First-principles data

Formula & Case & Theory & Remark & Thermodynamic transition level ε(+1/0) relative to the 4H-SiC valence band maximum [eV] & Thermodynamic transition level ε(0/-1) relative to the 4H-SiC valence band maximum [eV] \\
\hline
Si vacancy near the interface of SiO$_{2}$ on the (0001) and (000-1) faces of 4H-SiC & 6.4 Å into the 4H-SiC from interface 2, the C face, (000-1), of 4H-SiC against SiO2, at a site bonded to 4 C & TASK & one site in one model; a metastable level in HSE06; the defect moves or rebonds away from this site; a broken-symmetry spin state; the same calculation in HSE06 missed its lab check & 1.93 & 0.85 \\